Computed values

crystal	symmetry	theory	remark	net magnetic moment [μB/atom]
tetragonal Tl4RbS3	I422	DFT-PBEsol	-	0.00
trigonal Al2Co4O9	P-3c1	r²SCAN+U	-	0.00
V4HO5	C2	hybrid DFT (HSE06)	-	0.00
monoclinic Nb4O9I2	C2/m	r²SCAN+rVV10	-	0.00
Fe6NiPd	R-3m	DFT (r2SCAN)	-	2.33
hexagonal SnPt2Tm	P63/mmc	DFT-PBE	4f moments left out	0.00
monoclinic HgBF4	C2/m	hybrid DFT (HSE06)	-	0.00
triclinic PbCuO4H4	P1	DFT (r2SCAN)	the magnetic order is undecided	0.10
triclinic Cr2O7As	P1	r²SCAN+U	the magnetic order is undecided	0.30
triclinic W4Si8N16Se3	P1	r²SCAN+rVV10	-	0.00
monoclinic CrO5S	C2/c	r²SCAN+U	-	0.29
Ba2NiCoO5	C2	DFT (r2SCAN)	-	0.00
orthorhombic ScLaGe	Pnma	DFT (r2SCAN)	-	0.61
monoclinic TaLuO4	P21	DFT-PBE	-	0.00
tetragonal TaEuBa2O6	I4/m	DFT (r2SCAN)	the magnetic order is undecided	0.60
trigonal Ga2Co2Se2S3	P-3m1	DFT (r2SCAN)	-	0.00
monoclinic MnCs3Cl6	P21/c	DFT-PBE	-	0.00
α-GeS	-	r²SCAN+rVV10	-	0.00
monoclinic FeLiF4	P2/c	DFT (r2SCAN)	-	0.00
orthorhombic SnCdSeBr2	Cmcm	r²SCAN+rVV10	-	0.00
orthorhombic Ni2Ti3MgB4	Pmmm	DFT-PBE	-	0.00
monoclinic Be2BrCl3	Pc	hybrid DFT (HSE06)	-	0.00
orthorhombic CrF2	Immm	r²SCAN+U	the magnetic order is undecided	0.00
orthorhombic In2Ba3S5Cl2	Imm2	r²SCAN+rVV10	-	0.00